DFT results

Within TASK, Al3SbO7 (space group R3m) is found to have an electron effective mass m* of 0.70 mₑ. Within r²SCAN, a sheet of TaS2 (uniaxially strained in-plane by +1.2%, normal to a shortest lattice vector) is found to have an average nearest-neighbor distance ⟨d_NN⟩ of 2.473 Å, a thickness t measured between outermost atomic centres of 3.092 Å, a minimum first-shell distance around Ta of 2.473 Å, a longest Ta–neighbour distance in the first coordination sphere of 2.485 Å and an in-plane strain perpendicular to the loading direction of -0.390 %. Within PBEsol, CdI3 (space group C2) (+2.4% biaxial strain in the (100) plane, other dimensions held) (remark: doubtful) is found to have an electron effective mass m* of 0.71 mₑ. MoW2S8 (space group P-3m1) was studied in MS1, where its theoretical energy gap equals 0.00 eV.